| Crystal | Space group | Case | Functional | Remark | Result |
|---|---|---|---|---|---|
| monoclinic HfO2 | - | (Ca_{Hf}–Lu_{Hf}) defect complex | r2SCAN | the host may rearrange around Ca_Hf–Lu_Hf(+1); the host may rearrange around Ca_Hf–Lu_Hf(0) | transition level above valence band (+1/0) -0.27 eV |
| LaAg3P2S8 | C2/c | Cl on S's site, site 8f at 0.14 0.25 0.31, in the growth that favours it most | r2SCAN with HSE06 band edges | further charges may be stable | formation energy with Fermi level at valence band top (charge +1) 0.06 eV; formation energy with Fermi level at valence band top (charge 0) 1.56 eV; formation energy with Fermi level at valence band top (charge -1) 3.05 eV |
| tetragonal Ba8H2OSb4(101) slab | I4/mmm, No. 139 | terminated by half a plane of BaO over Ba, from the bulk band edges | HSE06 | - | ionization energy 2.6 eV |
| PbPtF6 | R-3m | (11-20) surface, ending in 2 F over PbPtF2 | r2SCAN | - | filled surface states above valence top 0.37 eV; tensile surface stress averaged over directions 0.8 N/m |
| ZB InP | - | (Be_{In}–P_{In}) defect complex | HSE06 | shallow levels aren't counted | highest stable charge 1 e; lowest stable charge -1 e |
| Mn2TaSe6 | C2/m | (40-1) surface, ending in Se (out of MnSe) over Mn (out of MnSe) and Se | r2SCAN+rVV10 | - | work function 5.3 eV |
| cubic calcium germanide Ca2Ge | Fm-3m, No. 225 | Li_{Ca} | r2SCAN with HSE06 band edges | - | unpaired electrons (charge 0) 1; unpaired electrons (charge -1) 0.00 |
| tetragonal B2GeTa5(101) slab | I4/mcm, No. 140 | terminated by Ta over Ge and, on the other side, terminated by B over Ta | r2SCAN | - | mean surface energy 3.28 J/m²; mean tensile surface stress averaged over directions 3.0 N/m |
| hexagonal Al3BC3 | P63cm, No. 185 | Va_{C}, site 6c at 0.33 0 0.02 | r2SCAN with HSE06 band edges | further charges may be stable | emission width at 300 K (hole capture at charge +1) 0.38 eV |
| orthorhombic IrSSb(001) slab | Pca21, No. 29 | terminated by Sb over Ir, from the bulk band edges | HSE06 | - | ionization energy 6.2 eV |
| triclinic In2S3Si(010) slab | P-1, No. 2 | terminated by In over InS2 | r2SCAN+rVV10 | - | outer atoms move out from slab middle (In) -0.11 Å |
| CaO6Si2Zn clinopyroxene | - | H_{i} | HSE06 | - | transition level above valence band (+1/-1) 4.51 eV; transition level below conduction band (+1/-1) 1.66 eV |
| monoclinic hafnium zirconium oxide HfZrO4 | Pc, No. 7 | (Si_{Hf}–Va_{Zr}) defect complex, an ordered alloy | HSE06 | the host may rearrange around Si_Hf–v_Zr(-1); Si_Hf–v_Zr can rearrange into a lower defect | net spin moment (charge -1) 1 μB |
| monoclinic vanadium oxide V6O13(20-1) slab | C2/m, No. 12 | terminated by VO over 2 O and, on the other side, terminated by O over O and V | r2SCAN | - | mean surface energy 0.99 J/m²; mean tensile surface stress averaged over directions 1.2 N/m |
| rhombohedral Bi3SbTe6 | R-3m, No. 166 | Va_{Sb} | r2SCAN+rVV10 with HSE06 band edges | - | transition level above valence band (+1/-3) 0.18 eV; transition level below conduction band (+1/-3) 0.53 eV |
| ZnGaON | Pca21 | Li on Zn's site | r2SCAN with HSE06 band edges | further charges may be stable | zero phonon line (electron capture at charge 0) 1.78 eV; relaxation energy (electron capture at charge 0) 0.72 eV; mean phonon energy (electron capture at charge 0) 54 meV; lower bound on the Huang Rhys factor (electron capture at charge 0) 13.2; classical barrier to nonradiative capture (electron capture at charge 0) 0.39 eV; emission peak if radiative (electron capture at charge 0) 1.06 eV |
| Ru2Sn3 | P-4c2 | (100) surface, ending in half a plane of Sn over Sn and 2 Ru | r2SCAN | - | work function 4.5 eV |
| monoclinic cadmium zinc sulfide CdZn2S3(010) slab | Cc, No. 9 | terminated by CdZnS over S, from the bulk band edges | HSE06 | - | electron affinity 3.8 eV |
| trigonal Se | P3121 | N on Se's site | r2SCAN+rVV10 with HSE06 band edges | - | transition level above valence band (+1/0) 0.19 eV; transition level below conduction band (+1/0) 1.38 eV; transition level above valence band (0/-1) 0.60 eV; transition level below conduction band (0/-1) 0.97 eV |
| CuFe2InSe4 | I-42m | (110) surface, ending in Se over 2 Fe and, on the other side, ending in CuInSe2 over Se | r2SCAN | - | mean surface energy 0.40 J/m²; mean tensile surface stress averaged over directions 0.3 N/m |
| rutile GeO2 | - | interstitial H diffusion, 1+ charge state | HSE06 | - | migration barrier (along [0 0 1]) 0.73 eV |
| monoclinic C12H10N2O4SZn(010) slab | C2/c, No. 15 | terminated by 2 O over S, 2 O, half a plane of H, Zn, C2H2, C2N2 and C4H2 | r2SCAN+rVV10 | - | cleavage energy 54.6 meV/Å²; filled surface states above valence top 1.92 eV; tensile surface stress averaged over directions -0.3 N/m |
| Si3N4 | - | Mg migration by the interstitial mechanism, β-phase, charge +2 | r2SCAN | this method missed its lab check | migration barrier (along [0 0 1]) 0.10 eV |
| tetragonal intermetallic Ca3Ag2Zn(100) slab | P4/mmm, No. 123 | terminated by 3 Ca over Ag2Zn | r2SCAN | - | work function 3.0 eV |
| cubic intermetallic YbNi4Au(100) slab | F-43m, No. 216 | terminated by half a plane of Au over 2 Ni | r2SCAN | - | outer atoms move out from slab middle (Au) -0.23 Å |
| tetragonal gallium aluminum phosphide Ga3AlP4 | I-42m, No. 121 | Si_{Ga}, site 2a at 0 0 0, in the growth that favours it most | r2SCAN with HSE06 band edges | - | formation energy with Fermi level in mid gap 0.14 eV |
| monoclinic cadmium zinc telluride CdZn2Te3 | Cc, No. 9 | - | r2SCAN+rVV10 | - | energy of formation -0.5 eV/atom |
| melilite CoGe2O7Sr2(100) slab | - | terminated by half a plane of CoO over O | r2SCAN+U | - | empty surface states below conduction bottom 0.40 eV; tensile surface stress averaged over directions 0.1 N/m |
| orthorhombic CCaGeRu2(001) slab | Cmcm, No. 63 | terminated by Ru over C | r2SCAN | - | work function 4.6 eV |
| rhombohedral calcium tungsten oxide Ca3WO6 | R-3, No. 148 | Va_{Ca} | r2SCAN with HSE06 band edges | - | transition level above valence band (-1/-2) 1.94 eV; transition level below conduction band (-1/-2) 2.94 eV |
| monoclinic Se2Si | P21/c, No. 14 | Si_{Se}, site 4e at 0.49 0.19 0.73 | r2SCAN+rVV10 with HSE06 band edges | - | transition level above valence band (+2/+1) 0.06 eV; transition level below conduction band (+2/+1) 3.18 eV; transition level above valence band (+1/0) 0.95 eV; transition level below conduction band (+1/0) 2.29 eV; transition level above valence band (0/-1) 2.07 eV; transition level below conduction band (0/-1) 1.17 eV |
| Y3Si2O8Cl | Pnma | (100) surface, ending in YO2 over 2 O | r2SCAN | - | outer atoms move out from slab middle (O) -0.02 Å; outer atoms move out from slab middle (Y) -0.46 Å |